Task: estimate the HSE06 result for MgScHf in P3m1.
Answer: bulk modulus 63 GPa

Q: What does r2SCAN give for PtB in #194?
A: The lattice constant a is 3.714 Å, the lattice constant c is 3.684 Å, the density is 15.54 g/cm³ and the mean distance to the nearest neighbour is 2.088 Å.
Measurements on it find a = 3.358, c = 4.058 Å (anti-NiAs type, 298 K) and a density of 17.25 g/cm³ (hexagonal, theoretical density from lattice).

Task: estimate the PBEsol result for bronze-phase TiO2 ([010] axis strained uniaxially by +0.5%).
Answer: energy relative to the unstrained cell 0.225 meV/atom and uniaxial stress, positive in tension 1.214 GPa

Q: What does HSE06 give for AlInO2 in #107 ([110] axis strained uniaxially by -1%)?
A: The calculated band gap is 3.44 eV.

Q: What does r2SCAN give for Pt3Al in #221 (uniaxially strained by -2.25% along [111], zero transverse strain)?
A: The calculated band gap is 0.00 eV.

Task: estimate the r2SCAN-L result for beta-Sn (uniaxially strained by +3% along [110], zero transverse strain).
Answer: density of states within about 0.2 eV of the Fermi level 0.495 states/eV per atom and mean Fermi velocity 12.27 10⁵ m/s

Q: What does r2SCAN give for CoPt3Al4 in #146 (at a pressure of 6 GPa)?
A: The density of states within about 0.2 eV of the Fermi level is 0.568 states/eV per atom.

Q: What does r2SCAN give for GaAl3InBAs6 in Cm?
A: The formation energy is -0.34 eV per atom.

Task: estimate the GW (G0W0 from r2SCAN) result for MgGaAlSeSTe2 in #1.
Answer: calculated smallest direct gap 3.322 eV

Task: estimate the HSEsol result for MnAu2Ga in Fm-3m.
Answer: lowest optical phonon at the zone centre (negative if imaginary) 75.28 cm⁻¹

Q: What does HSE06 give for V3C2Si in #194 (remark: without LO-TO splitting)?
A: The highest zone-center phonon is 723 cm⁻¹.

Task: estimate the PBEsol result for BaSrGa2 in #123.
Answer: lowest optical phonon at the zone centre (negative if imaginary) 67.01 cm⁻¹